According to PBE0-D3(BJ), the gas-phase reaction GaMe2(GeH3) → GaMe2 + GeH3 (remark: not checked against measurements) has a bond dissociation enthalpy (BDE) at 298 K of 275.2 kJ mol⁻¹ and a ΔS_rxn at 298 K and 1 bar of 132 J/(mol K).
According to DFT (r2SCAN), an extra Ru atom in hydrogenated amorphous silicon carbonitride (SiCN:H) with 39% H (mean over cells' lowest sites) (remark: not checked against measurements; the glass is a bond-switching model; charge or spin leaves the guest in some cells; an electronic state is unsure; inside a band) has a (3+/2+) thermodynamic transition level above the valence band edge of -1.16 eV.